First-principles data

[PBE0-D3(BJ)//ωB97X-D3(BJ)] gas-phase dissociative ionization e⁻ + MeCpH → C5H5⁺ (SMILES [C]1=CC=CC1) + CH3 + 2 e⁻, parent molecule: 1-methylcyclopentadiene (remark: a ground state's spin is unsure): thermochemical threshold energy at 0 K = 12.92 eV
[r²SCAN+rVV10] AlCl3(ads) on bare α-phase Al2O3(0001), molecular adsorption, coverage 0.73 nm⁻² (remark: not checked against measurements): adsorption energy (against half a free Al2Cl6 molecule) = -4.98 eV
[r²SCAN-D4/SMD//B3LYP-D4] step [BF(OH)3]⁻ + H2O → [B(OH)4]⁻ + HF in aqueous medium, 1 M undissociated species in pure water, implicit solvent only (remark: ωB97M-V favors borates' fluorination far too much, to judge by measurements; the continuum hydrates HF too weakly): Gibbs energy of reaction at 25 °C = 58.1 kJ/mol
[r2SCAN] interstitial H near the interface of SiO2 on the polar faces of 4H-SiC, 1.5 Å into the amorphous SiO2 from interface 2, the C face, (000-1), of 4H-SiC against SiO2, bonded to 2 O at charge +1, bonded to 1 O at charge -1, Fermi level at the VBM of 4H-SiC, against H2 molecules (remark: one site in one model; not checked against measurements): formation energy (charge +1) = -0.55 eV
[r²SCAN+rVV10] shorted MIM capacitor with a wurtzite Al0.67Sc0.33N(0001) dielectric and Al(111) electrodes, monodomain ferroelectric 12 cation layers thick, fcc Al strained to be commensurate with it, less abundant cation ordered into zigzag chains, sharp interfaces (remark: not checked against measurements; an electrode reconstructed): out-of-plane zero-field polarization of the structure in the film's middle (counted from the layered hexagonal structure) = 107.1 μC/cm², electric displacement field in the film's middle = 107.5 μC/cm², out-of-plane strain in the film's middle (relative to the bulk at the same in-plane lattice) = 0.0 %
[ωB97M-V//ωB97X-D3(BJ)] gas-phase dissociative ionization e⁻ + MoO2(NMe2) → MoO(NMe2) + O⁺ + 2 e⁻ (remark: not checked against measurements): thermochemical threshold energy at 0 K = 20.30 eV
[B3LYP-D4/C-PCM] second transition state in the aqueous cleavage of the Ge-Ge bond of Ge(GeH3)3-GeH3 (a cluster model of germanium) by OH⁻, 3 further explicit waters, etchant at 1 mol/L, direct path with no adduct; at this point: H transfer: Ge-Ge distance (bond to the leaving group) = 4.148 Å, magnitude of the imaginary frequency = 1312 cm-1
[r²SCAN+rVV10 with HSE06 band edges] alpha-diarsenic triselenide, As-site Ge (Ge_As), occupying the 4e lattice site, which has 3 selenium nearest neighbours at 2.42 Å on average, with atoms exchanged with the pure elemental phases (remark: not checked against measurements): formation energy with Fermi level in mid gap = 0.21 eV, most stable charge with Fermi level in mid gap = -1 e
[RPBE//r²SCAN+rVV10] dimer-reconstructed Si(100)-(2×1) surface with each dimer atom capped by one Cl, etch step (*Si)2(*SiCl)GeCl → the surface without it + GeCl2(g) (GeCl2 leaving, with its neighbour's Cl; Ge in place of the reacting Si atom), 1.18 nm² surface cell (remark: not checked against measurements): reaction energy (to the separated products, at the best site found) = 3.37 eV
[PBEsol on r²SCAN+rVV10 geometries] substrate-free ZrO2 film 4 cation layers thick, cut parallel to the (100) plane of the non-polar Pbcn crystal, indices in the a, b, c = 5.0, 5.6, 5.2 Å setting, adsorbate-free (remark: not checked against measurements; the Pbcn crystal isn't quite a minimum; the film left that phase as it relaxed, and what it became depends on the search): excess energy per surface area (mean of both faces, relative to the crystal) = 1.373 J/m², energy relative to the bulk monoclinic (P21/c) phase = 782.9 meV per cation, magnitude of the difference between its faces' vacuum levels = 0.00 eV
[PBEsol on r²SCAN+rVV10 geometries] wurtzite Al0.67Sc0.33N(0001) film sandwiched between Rh-terminated RhAl(001) electrodes under short-circuit conditions, 8 cation layers thick, ordered alloy with zigzag minority-cation chains, CsCl-type RhAl strained to match the film, abrupt interfaces, single domain (remark: the same calculation in r2SCAN+rVV10 missed its lab check; the electrode is strained by up to 5.3%; includes any change in the interface's bonding): change in the electron barrier on polarization switching (pointing away from the electrode minus toward it) = 0.85 eV
[r²SCAN+rVV10] SiH2Cl2 adsorbed on the W(110)(2×1)-O surface with O in threefold hollows at 1/2 ML, coverage 0.88 per nm², reacted: split into SiH2Cl (on W) and Cl (on W), 1 Si-Cl bond opened (remark: not checked against measurements; other products may be lower): reactive adsorption energy from the gas (negative if exothermic) = -1.72 eV
[rev-vdW-DF2//r²SCAN+rVV10] bare Pt(111), reaction [C4H9S]* + Ru(tmm)(CO)3 → [C4H9S]Ru(tmm)(CO)2* + CO (Ru(tmm)(CO)3 = tricarbonyl(trimethylenemethane)ruthenium) at a full inhibitor layer of butanethiol (bound by BuSH → C4H9S* + ½ H2; 5.4 per nm²), less one molecule per cell,, 1.67 nm² cell (remark: not checked against measurements; from a constrained structure, not a true saddle; the true top may be higher): transition-state energy (relative to the separated reactants) = 2.18 eV, activation barrier (from the adsorbed state) = 2.69 eV
[harmonic transition-state theory on r²SCAN+rVV10//rev-vdW-DF2] *CHCHCHCHCH → *CHCHCHCCH + *H over Cu(111) (remark: the same calculation in rev-vdW-DF2 missed its lab check on barriers; the barrier may be too low, as DFT didn't follow the whole path): log10 of the forward rate constant in s⁻¹ (200 °C) = -0.7, log10 of the forward rate constant in s⁻¹ (300 °C) = 1.8, log10 of the forward rate constant in s⁻¹ (400 °C) = 3.6, log10 of the backward rate constant in s⁻¹ (300 °C, per site at unit coverages) = 4.0
[transition-state theory on r²SCAN+rVV10 (no better than guessing on published processes)] Si(100)-(2×1), with one H on each dimer atom versus methylated amorphous SiO2 (a model of SiOCH), with 2.8 Si-CH3 and 1.4 OH per nm², initial uptake of SiH2I2 with no inhibitor, precursor at 10 Pa (remark: this method missed its lab check on sticking probabilities; first steps on ideal surfaces, not a film's selectivity; one patch of a glass that a learned potential made; the limits are for a further step that takes 1 s or no time; the slab may have a lower form; this approach missed its lab check on selectivity; uptake on H-terminated Si is rough): lower limit of log10 of the uptake rate on H-terminated Si over that on SiOCH (250 °C) = -7.3, lower limit of log10 of the uptake rate on H-terminated Si over that on SiOCH (400 °C) = -5.2, lower limit of log10 of the uptake rate on H-terminated Si over that on SiOCH (550 °C) = -3.9, upper limit of log10 of the uptake rate on H-terminated Si over that on SiOCH (250 °C) = -5.4, upper limit of log10 of the uptake rate on H-terminated Si over that on SiOCH (400 °C) = -3.8, upper limit of log10 of the uptake rate on H-terminated Si over that on SiOCH (550 °C) = -2.7
[scalar-relativistic r²SCAN] an isolated pair of neutral Br and Ba atoms, lowest electronic state found: highest occupied orbital energy (1.3 Å apart) = -2.72 eV, highest occupied orbital energy (1.4 Å apart) = -2.10 eV, highest occupied orbital energy (1.5 Å apart) = -2.25 eV, highest occupied orbital energy (1.6 Å apart) = -2.65 eV, highest occupied orbital energy (1.8 Å apart) = -2.69 eV, highest occupied orbital energy (2 Å apart) = -2.71 eV
[ωB97M-V/SMD//B3LYP-D4] Si–N bond cleavage in Si(OH)3-N(CH3)2 (a cluster model of SiCN) by HF in aqueous solution, extra explicit waters: 3, etchant: 1 M, mechanism: associative (remark: this method missed its lab check): Gibbs energy of the reactant complex relative to the separated reactants (25 °C) = -16.3 kJ/mol, Gibbs energy of the first transition state relative to the separated reactants (Si-F forms, 25 °C) = -7.7 kJ/mol, Gibbs energy of the intermediate relative to the separated reactants (adduct, 25 °C) = -56.5 kJ/mol, Gibbs energy of the second transition state relative to the separated reactants (Si-N breaks and H transfer, 25 °C) = -38.0 kJ/mol, Gibbs energy of the product complex relative to the separated reactants (25 °C) = -75.0 kJ/mol
[ωB97M-V//ωB97X-D3(BJ)] gas-phase dissociative ionization e⁻ + PbMe → Pb + CH3⁺ + 2 e⁻ (remark: not checked against measurements; an atom's spin-orbit lowering may be too small): thermochemical threshold energy at 0 K = 11.36 eV
[PBEsol + Landauer transport] Sn-decorated Σ5 (210)[001] symmetric tilt GB in face-centred cubic Ir, substitutional (Ir replaced), solute loading 1.21 atoms per nm² (remark: the same calculation in r2SCAN missed its lab check on pure metals' clean boundaries; may not be converged): specific resistance added to the clean boundary's = 0.067 fΩ m², specific resistance = 0.515 fΩ m², mean electron reflection probability = 51.5 %, Landauer conductance per area = 1.001 ×10¹⁵ S/m²
[HSE06 ΔSCF on r²SCAN+rVV10 geometries] β-Si3N4(0001) with 6.0 NH2 and 6.0 NH per nm², Mo atom (in C5MoO5; bonded to 5 C, and to N of the surface) of the adsorbed product of the step Mo(CO)6 → Mo(CO)5* + CO, coverage 0.67 per nm² (remark: not checked against measurements; the product may have lower forms; less sure for a transition metal in a compound): core-level Mo 3d5/2 binding-energy shift (relative to Mo bonded to 6 C in gaseous hexacarbonylmolybdenum) = -2.41 eV
[PBEsol ΔSCF on r²SCAN+rVV10 geometries] adsorbate-free Mo(110), O atom (bonded to C, and to 2 Mo of the surface; one of 2 alike) of intact adsorbed CO2, surface concentration Γ = 0.89 nm⁻² (remark: at best metastable, as a reacted form is lower): core-level O 1s binding energy (from the Fermi level, calibrated to one measured line) = 531.23 eV
[TASK on r²SCAN geometries] Ga-substituted Si3Ge (P-4m2, 6.25% of Ge atoms replaced, dopant density 7.5×10²⁰ cm⁻³), ordered alloy, periodically repeated neutral dopants, lattice constants fixed at the undoped r2SCAN values, no SOC (remark: the same calculation in HSE06 missed its lab check): calculated change in the band gap (undoped host with as many holes in jellium) = 0.017 eV, optical effective mass (undoped host with as many holes in jellium) = 0.316 m_e, unscreened plasma energy (undoped host with as many holes in jellium) = 1.81 eV
[r2SCAN] substitutional N on the O site in amorphous In-Zn-O (In:Zn = 1:5), charge +1, as N bonded to an O, with O bonded to Zn at 2.07 Å, In at 2.16 Å, and N bonded to Zn at 1.88 Å, Zn at 1.94 Å, Zn at 1.97 Å (remark: a learned potential made the glass): O-N bond length = 1.518 Å, highest harmonic wavenumber of the defect's atoms, with the host held = 767 cm-1, Bader charge of that O = -0.87 e, Bader charge of that N = -0.87 e
[r2SCAN] W_Si substitutional defect at the (011) twin boundary in C54-type TiSi2, one solute atom per 1.13 nm², Miller indices for the setting with short a, intermediate b and long c (remark: not checked against measurements): segregation energy from a substitutional site in bulk TiSi2 (negative if bound) (most stable site) = -0.32 eV
[r²SCAN+rVV10//rev-vdW-DF2] scission of surface-bound CNH into surface-bound NH and a carbon adatom on the Si termination of TaSi2(10-12) (remark: the same calculation in rev-vdW-DF2 missed its lab check; the barrier may be far too high, as the path may not begin at the reactant's lowest pose): activation barrier from the adsorbed reactant = 1.24 eV
[HSE06 on r²SCAN geometries] amorphous InGaZnO4 of low density (5.53 g/cm³), Zn atom (bonded to 4 O; 2.91 Å from the defect) at interstitial H (charge -1; as H on metal; nearest metals Zn at 1.6 Å, Zn at 1.7 Å, Zn at 2.9 Å, Zn at 3.1 Å and In at 3.3 Å) (remark: such values missed their lab check; a learned potential made the glass; usually not the lowest form at this charge): quadrupole coupling C_Q of ⁶⁷Zn = 22.9 MHz
[r2SCAN] NiSi in Pnma, free-standing 3.07 nm thick (100) film, 48 atomic layers, both faces Si-terminated and cut 0.87 Å above the next Ni layer, 300 K, current along [010] (remark: not checked against measurements): ballistic conductance per width = 19.7 G₀/nm, ballistic conductance per cross-sectional area = 0.497 ×10¹⁵ S/m², ratio to the bulk's ballistic conductance per area = 0.878, ratio to the bulk's conductivity (at the same constant relaxation time) = 0.626
[r2SCAN] hcp Ru(0001)/7 O atoms per nm²/hcp Ru(0001) junction, from bottom to top, no twist between close-packed directions (remark: an idealized interface; a lower structure may exist): net Bader charge per area of the O = -6.3 e/nm²
[RPBE ΔSCF on r²SCAN+rVV10 geometries] adsorbate-free Co(0001), surface Co atom (bonded to 9 Co, and to Cl and Mo of the adsorbate; 0.1 Å above the adsorbate-free surface's top heavy atom) beside reacted MoO2Cl2 (split into ClMoO2 (on Co) and Cl (on Co)), surface concentration Γ = 1.19 nm⁻² (remark: its lab check passed, but had no case like this; its calibration, in a metal, may not carry over; other products may be lower; about the mean of a spin-split line): core-level Co 2p3/2 binding energy (from the Fermi level, calibrated to one measured line) = 778.11 eV
[r²SCAN+rVV10] clean 2×1 surface of pseudomorphic Si0.75Ge0.25(001) with the Si in-plane lattice parameter (in-plane strain −1.0%), reaction C (adatom) + Si (top layer) → C (top layer) + Si (adatom) (an adatom's exchange into the top layer), 2.36 nm² surface cell (remark: not checked against measurements; one random arrangement of the alloy): reaction energy = -0.12 eV
[LAK on r²SCAN geometries] amorphous-phase Ga2O3, O atom (bonded to 2 Ga; 2.69 Å from the defect) at interstitial H (charge -1; as a hydroxyl; nearest metals Ga at 2.4 Å, Ga at 2.5 Å, Ga at 2.5 Å, Ga at 2.6 Å and Ga at 2.9 Å) (remark: such values missed their lab check; a learned potential made the glass; metals trap two of the electrons, and in HSE06 such forms are almost never as stable as charge +1): quadrupole coupling C_Q of ¹⁷O = 4.81 MHz
[r²SCAN+rVV10] vacuum-separated Hf0.5Zr0.5O2 (001) slab containing 4 cation planes and constructed from the tetragonal structure (space group P42/nmc), cations ordered in alternating Hf and Zr planes, 2 H2O added to each face of the 26 Å² surface cell, Miller indices for a 3.6 × 3.6 × 5.2 Å cell (remark: not checked against measurements; it may have no barrier to the lower form; sensitive to the arrangement of H; only metastable): mean bond length of O bound to 2 cations (at the face with the lower vacuum level) = 2.05 Å, mean Bader charge of O bound to 2 cations (at the face with the lower vacuum level) = -1.28 e, mean bond length of O bound to 4 cations (at the face with the lower vacuum level) = 2.21 Å, mean Bader charge of O bound to 4 cations (at the face with the lower vacuum level) = -1.33 e, mean bond length of OH bound to 2 cations (at the face with the lower vacuum level) = 2.25 Å, mean Bader charge of OH bound to 2 cations (at the face with the lower vacuum level) = -0.70 e